{"formula": "Be8K6O11", "sg": "P-1", "xc": "DFT (r2SCAN)", "formation energy [eV atom⁻¹]": -2.42}
{"formula": "LiFeV(P2O7)2", "sg": "P1", "xc": "r2SCAN+U", "formation energy [eV atom⁻¹]": -2.42}
{"formula": "CoWB", "sg": "Pnma", "xc": "DFT (r2SCAN)", "formation energy [eV atom⁻¹]": -0.37}
{"formula": "Ti5NbIn6", "sg": "Immm", "xc": "DFT (r2SCAN)", "formation energy [eV atom⁻¹]": -0.24}
{"formula": "PaNa2Br6", "sg": "P-31c", "xc": "r2SCAN+rVV10", "formation energy [eV atom⁻¹]": -1.75}
{"formula": "Al2Ga4Ag2Mg3", "sg": "P-3m1", "xc": "DFT (r2SCAN)", "formation energy [eV atom⁻¹]": -0.08}
{"formula": "CrNaK2Br6", "sg": "P21/c", "xc": "r2SCAN+U+rVV10", "formation energy [eV atom⁻¹]": -1.55}
{"formula": "RhNi3La2Ge4", "sg": "P-4m2", "xc": "DFT (r2SCAN)", "formation energy [eV atom⁻¹]": -0.76}
{"formula": "SrCa3Hf4O12", "sg": "Pm", "xc": "DFT (r2SCAN)", "formation energy [eV atom⁻¹]": -3.65}
{"formula": "Sc3MgAg4", "sg": "P4/mmm", "xc": "DFT (r2SCAN)", "formation energy [eV atom⁻¹]": -0.25}
{"formula": "Ge2TeI2", "sg": "R-3m", "xc": "r2SCAN+rVV10", "formation energy [eV atom⁻¹]": -0.18}
{"formula": "Au10Mg", "sg": "C2/m", "xc": "DFT (r2SCAN)", "formation energy [eV atom⁻¹]": -0.15}
{"formula": "CuIrGd", "sg": "Imma", "xc": "DFT (r2SCAN)", "formation energy [eV atom⁻¹]": -0.56}
{"formula": "Sc6CoZn3", "sg": "P21/m", "xc": "DFT (r2SCAN)", "formation energy [eV atom⁻¹]": -0.27}
{"formula": "Al2ZnLaSi", "sg": "I4mm", "xc": "DFT (r2SCAN)", "formation energy [eV atom⁻¹]": -0.48}
{"formula": "PbBa4TeBr2", "sg": "P2/m", "xc": "r2SCAN+rVV10", "formation energy [eV atom⁻¹]": -1.71}
{"formula": "Pt2Mg3Sr2", "sg": "C2/m", "xc": "DFT (r2SCAN)", "formation energy [eV atom⁻¹]": -0.68}
{"formula": "BeC4O4·4H2O", "sg": "Cmcm", "xc": "r2SCAN+rVV10", "formation energy [eV atom⁻¹]": -1.06}
{"formula": "TiNb2Te4", "sg": "C2/m", "xc": "DFT (r2SCAN)", "formation energy [eV atom⁻¹]": -0.66}
{"formula": "AlCo4Y4", "sg": "C2/m", "xc": "DFT (r2SCAN)", "formation energy [eV atom⁻¹]": -0.20}
{"formula": "Bi2LaO4At", "sg": "P4/mmm", "xc": "DFT (r2SCAN)", "formation energy [eV atom⁻¹]": -2.00}
{"formula": "Ag2SrNaTe4", "sg": "I4mm", "xc": "r2SCAN+rVV10", "formation energy [eV atom⁻¹]": -0.76}
{"formula": "MgSrBr4", "sg": "P2/m", "xc": "r2SCAN+rVV10", "formation energy [eV atom⁻¹]": -1.99}
{"formula": "La2FeC4", "sg": "Ibam", "xc": "DFT (r2SCAN)", "formation energy [eV atom⁻¹]": -0.22}